Within r²SCAN-L, LiH3O2 in C2/m (-0.75% biaxial strain in the (001) plane) is found to have an orientationally averaged effective hole mass (harmonic average) of 3.461 m0.
YCuS2 in P3m1 was studied in mBJ, where its orientationally averaged effective hole mass (harmonic average) equals 1.152 m0.
rhombohedral Al4C3 ([1-100]–[11-20] shear strain: +1.2%) was studied in DFT (PBEsol), where its orientationally averaged effective hole mass (harmonic average) equals 0.744 m0, its energy relative to the unstrained structure equals 0.540 meV/atom and its shearing stress (τ) equals 1.261 GPa.
Within MS0, Lu2Zr2S7 in Fd-3m (remark: doubtful) is found to have an orientationally averaged effective hole mass (harmonic average) of 0.511 m0.
Within rVV10, C10H6Ga2F4N4 in C2/m (remark: doubtful) is found to have an orientationally averaged effective hole mass (harmonic average) of 2.226 m0.
NaSr2Ca2B3N6 in Fmmm was studied in LMBJ, where its orientationally averaged effective hole mass (harmonic average) equals 0.929 m0.
Within r²SCAN+D3(BJ), CS2 in Cmce (at 2 GPa) (remark: doubtful: two programs disagree under rVV10) is found to have an orientationally averaged effective hole mass (harmonic average) of 0.896 m0.
Measurements on unstrained CdS (wurtzite, zincblende) find a hole mass of 0.8 m_e (300 K). Within DFT (PBEsol), hawleyite (CdS) ([110]–[001] shear strain: +0.75%) is found to have an orientationally averaged effective hole mass (harmonic average) of 0.272 m0, an energy relative to the unstrained structure of 0.115 meV/atom and a shearing stress (τ) of 0.198 GPa.
BaCdSe4Ti in P21/m (+2% isotropic strain within the (100) plane) was studied in DFT (PBEsol), where its orientationally averaged effective hole mass (harmonic average) equals 0.940 m0, its energy relative to the unstrained structure equals 2.477 meV/atom and its mean biaxial stress (tension positive) equals 0.721 GPa.
Within rev-vdW-DF2, ZrP2O6F2 in P-3m1 (remark: doubtful) is found to have an orientationally averaged effective hole mass (harmonic average) of 2.251 m0.
Within DFT (PBEsol), Nb2O5 in Pmma (-1% isotropic strain within the (001) plane) is found to have an orientationally averaged effective hole mass (harmonic average) of 1.707 m0, an energy relative to the unstrained structure of 3.748 meV/atom and a mean biaxial stress (tension positive) of -4.543 GPa.
C18H14N2O2Te2 in P21/c was studied in DFT (LDA) (remark: doubtful), where its orientationally averaged effective hole mass (harmonic average) equals 2.869 m0.
AlNbO6Sr2 in Fm-3m (uniaxial strain ε = +2.4% along [111]) was studied in hybrid DFT (HSE06) (remark: doubtful: the result may have an error that comes from the set-up or the analysis), where its orientationally averaged effective hole mass (harmonic average) equals 1.150 m0.
Within rVV10, C5H10N2O2 in C2/c is found to have an orientationally averaged effective hole mass (harmonic average) of 3.786 m0.
Within hybrid DFT (HSE06), AsCa2Cs2Sb in P4mm (remark: doubtful) is found to have an orientationally averaged effective hole mass (harmonic average) of 1.372 m0.
In2GaAl2N5 in I-4m2 was studied in DFT (r2SCAN), where its orientationally averaged effective hole mass (harmonic average) equals 0.447 m0, its arithmetic mean of the Voigt and Reuss shear moduli equals 87.19 GPa, its isotropic Young's modulus in the Voigt–Reuss–Hill (VRH) scheme equals 224.6 GPa, its single-crystal elastic constant C11 equals 326.8 GPa and its single-crystal elastic constant C12 equals 60.11 GPa.
Within rev-vdW-DF2, I4Te in I41/amd (uniaxial strain ε = +0.75% along [001]) is found to have an orientationally averaged effective hole mass (harmonic average) of 1.503 m0, an energy relative to the unstrained structure of 0.101 meV/atom and a uniaxial normal stress (compression negative) of 0.126 GPa.
C2H6Cl5TaS in Cmc21 was studied in DFT (LDA), where its orientationally averaged effective hole mass (harmonic average) equals 6.825 m0.
Within r²SCAN+D3(BJ), Pt5S8Se2 in P-3m1 is found to have an orientationally averaged effective hole mass (harmonic average) of 1.049 m0.
Within r²SCAN+D3(BJ), Se5Te3W4 in Cm (uniaxial strain ε = +1.2% along [010]) is found to have an orientationally averaged effective hole mass (harmonic average) of 0.948 m0, an energy relative to the unstrained structure of 1.570 meV/atom and a uniaxial normal stress (compression negative) of 1.900 GPa.
Within DFT (r2SCAN), Co2GaNb2P in I-42d is found to have an orientationally averaged effective hole mass (harmonic average) of 0.374 m0.
C6H18Si2Po in C2/c was studied in r²SCAN+rVV10, where its orientationally averaged effective hole mass (harmonic average) equals 2.647 m0.
Within HSE06+D3(BJ), C4H8N12S6 in P21/c (remark: doubtful) is found to have an orientationally averaged effective hole mass (harmonic average) of 1.774 m0.
Within DFT (PBEsol), CdPbRb4SnZn in Cm (remark: doubtful: the gap is so narrow that the bands may be inverted) is found to have an orientationally averaged effective hole mass (harmonic average) of 0.857 m0.
PbZrO3 in Amm2 (-1.5% uniaxial strain along [001]) was studied in DFT (r2SCAN), where its orientationally averaged effective hole mass (harmonic average) equals 0.605 m0, its energy relative to the unstrained structure equals 1.506 meV/atom and its uniaxial normal stress (compression negative) equals -2.204 GPa.
C12H9NOS2 in P21/c (at 2 GPa) was studied in r²SCAN+D3(BJ), where its orientationally averaged effective hole mass (harmonic average) equals 1.461 m0.
Within DFT (r2SCAN), scheelite CaO4W (remark: doubtful) is found to have an orientationally averaged effective hole mass (harmonic average) of 2.160 m0.
K3RbCdP2 in R3m was studied in DFT (r2SCAN), where its orientationally averaged effective hole mass (harmonic average) equals 2.379 m0.
Within r²SCAN+D3(BJ), BrC5F3OS in P21/c (remark: doubtful: it relaxed to a cell whose proportions differ from the given one's by over 8%) is found to have an orientationally averaged effective hole mass (harmonic average) of 3.116 m0.
Hf2O8SiTi in P2/m was studied in MS1, where its orientationally averaged effective hole mass (harmonic average) equals 1.889 m0.
BePb5S3Se3 in P3m1 was studied in MS1, where its orientationally averaged effective hole mass (harmonic average) equals 1.040 m0.
γ-Ge4O9Pb (uniaxial strain ε = +2.4% along [100]) was studied in DFT (r2SCAN) (remark: doubtful), where its orientationally averaged effective hole mass (harmonic average) equals 2.925 m0.